Calculated properties

formula, space group, case, functional, remark, result
gaseous GaC7H17O2 in the saturated vapor over solid Ga2(mmp)2(Me)4, -, "molecular crystal, space group P21/c, 2 formula units per primitive cell, hypothetical packing copied from the In analogue", r²SCAN-D4//rev-vdW-DF2, "the same calculation in rev-vdW-DF2 missed its lab check on differences between like compounds; melting and decomposition are ignored; this method overstates metal-organics' vapor pressures, on average over tenfold", gas-phase mole fraction at the 1 Torr saturation temperature 0.00037
IrAl, Pm-3m, "unsupported 0.64-nm-thick nanosheet with (110) faces, made, 3 atomic layers, with 7.9 H atoms/nm² adsorbed in an ordered layer on the top face, 300 K, current along [1-10]", PBEsol + non-self-consistent spin-orbit coupling on rescaled r²SCAN geometries, not checked against measurements, conductance per unit width in the ballistic limit (Fermi energy shifted by -0.2 eV) 5.06 G₀/nm; conductance per unit width in the ballistic limit (Fermi energy shifted by -0.1 eV) 4.70 G₀/nm; conductance per unit width in the ballistic limit (Fermi energy shifted by +0.1 eV) 3.63 G₀/nm; conductance per unit width in the ballistic limit (Fermi energy shifted by +0.2 eV) 3.39 G₀/nm
O vacancy near the amorphous HfO2/amorphous InGa3Zn2O8 interface, -, "4.0 Å into the amorphous InGa3Zn2O8 from interface 2, at a site bonded to 1 Ga + 3 In, Fermi level at the VBM of amorphous InGa3Zn2O8, against O2 molecules", HSE06, one site in one model; the defect moves or rebonds away from this site; not converged with the cell's size; not checked against measurements, "formation energy, charge state +1 -0.03 eV"
Al2O3 on Ga-terminated GaSb(001), -, Al atom (bonded to 5 O at 1.78 to 1.98 Å; 5.5 Å into the amorphous Al2O3 from the interface) in a stack, r²SCAN ΔSCF on HSE06 geometries, atoms' shifts narrowly missed their lab check; one small model of the interface; the frozen core made Al's shifts 12% off in test molecules, ΔBE(Al 2p) vs. the amorphous Al2O3 interior mean 0.63 eV
"Cu/o-Hf0.5Zr0.5O2/Cu stack in short circuit ((001)-oriented Pca2_1 film, (111)-oriented metal)", -, "8 cation planes thick, ordered alloy, fcc Cu strained to fit the film, abrupt single-domain model, polarization counted from cubic fluorite, at the interface that the polarization points toward", r²SCAN+rVV10, not checked against measurements; the film reconstructed here, "number of contacts from film Zr to electrode Cu, normalized by interface area 15.1 per nm²; minimum distance between Zr in the film and Cu in the electrode 2.76 Å; ⟨d⟩ of Zr(film)–Cu(electrode) contacts 3.11 Å"
4H-silicon carbide, -, "Au_Si, on the hexagonal site of Si, net spin 3 μB at charge 0 and 2 μB at charge -1", r²SCAN + one-dimensional multiphonon theory with HSE06 coupling, "from an extrapolated curve; other routes probably dominate; such values missed their lab check badly, and real capture can be far faster", "electron capture cross-section σ_n at 300 K via direct multiphonon emission, defect charge q = 0 before capture 1.7e-21 cm²"
low-density amorphous InGaZnO4 (4.75 g/cm³), -, "In atom (neighbours O at 2.03, 2.10, 2.11 and 2.17 Å; nearest metal Zn at 2.95 Å; 2.18 Å from the defect) at an O vacancy (charge +1; the missing O was bonded to 3 In; nearest metals In at 2.2 Å, In at 2.3 Å, In at 3.0 Å, Zn at 3.2 Å and In at 3.7 Å)", r2SCAN, not checked against measurements; a learned potential made the glass; this method's Ga and In couplings were 30 to 70% too small in two measured radicals; the isotropic part lacks core polarization; this form is never the stable one in HSE06, isotropic hyperfine constant A_iso of ¹¹⁵In 1531 MHz; ¹¹⁵In A-tensor principal value (smallest by absolute value) 1498 MHz; ¹¹⁵In hyperfine coupling tensor principal component (intermediate in magnitude) 1499 MHz; ¹¹⁵In hyperfine interaction along the principal axis of strongest coupling 1597 MHz
ZrSi, Cmcm, "jump of one host Zr atom into a neighboring Zr vacancy, 3.44 Å jump with fractional vector 0, 0.29, -0.5", PBEsol + a wind-force scattering model, the same calculation in r2SCAN missed its lab check; the calculated sign isn't robust; its sign is often wrong in transition metals, "electron-wind parameter K = ρZ_wind for I ∥ jump vector, counted negative when the wind drives the atom along the electron flow -2 μΩ-cm"
magnesium, I4/mmm, "(100) top surface, current along [001], single crystal with fully diffuse surfaces", r²SCAN + a Boltzmann size-effect model, in this method it relaxed into a higher symmetry; the lattice has imaginary phonons at 295 K in one or more functionals, thin-film resistivity at 295 K and 5 nm thickness 10.9 μΩ-cm; thin-film resistivity at 295 K and 10 nm thickness 7.38 μΩ-cm; thin-film resistivity at 295 K and 20 nm thickness 5.39 μΩ-cm
NH on the bare iridium (111) surface, -, "coverage 0.98 per nm², intact", vdW-DF2, the same calculation in r2SCAN+rVV10 missed its lab check, adsorption energy (negative if bound) -3.97 eV
"amorphous multicomponent oxide with In, Ga and Zn cations in a mole ratio of 3:1:2", -, "Ga atom (bonded to 4 O; 2.55 Å from the defect) at interstitial H (charge -1; as a hydroxyl; nearest metals In at 2.4 Å, In at 2.5 Å, Ga at 2.6 Å, Zn at 2.7 Å and Zn at 2.8 Å)", r2SCAN, "not checked against measurements; a learned potential made the glass; metals trap two of the electrons, and in HSE06 such forms are almost never as stable as charge +1; without the cell's charged background, about 0.2 eV higher per unit of positive charge; with the core hole its sign may differ", initial-state Ga 1s binding energy relative to the average for gallium in the defect-free film -0.14 eV; initial-state gallium 1s core-electron binding energy minus that of the same atom without the defect -0.13 eV
"CH3C(CH3)O* dissociation to CH3CCH3* + O* on the (110) face of the γ phase of TiAl, Al-terminated", -, -, RPBE//rev-vdW-DF2, -, "activation energy (E_a) relative to the adsorbed reactant state 0.15 eV; E_a,app (from the gas-phase reactant) -0.16 eV"